First-principles data

At the PET-MAD-S 1.6+D3(BJ) (machine-learned potential) level, ZrTi3O8 (P-4m2, #115) (ε_biax = -2.4% in the (001) plane) shows a strain energy per atom of 12.14 meV per atom and a mean biaxial stress (tension positive) of -6.706 GPa.
According to PBE+D3(BJ), In3GaSe4 (P3m1, #156) (ε_biax = +1% in the (0001) plane) has a strain energy per atom of 1.163 meV per atom and a mean biaxial stress (tension positive) of 0.796 GPa.
At the PET-OMAD-S (machine-learned potential) level, tetragonal LiInO2 (+1% [001] uniaxial strain) shows a strain energy per atom of 0.283 meV per atom and an applied uniaxial stress (σ > 0 for tension) of 0.766 GPa.
According to PET-OMat-S (machine-learned potential), PdCoOS (R3m, #160) (+1.2% [0001] uniaxial strain) has a strain energy per atom of 2.160 meV per atom and an applied uniaxial stress (σ > 0 for tension) of 4.319 GPa.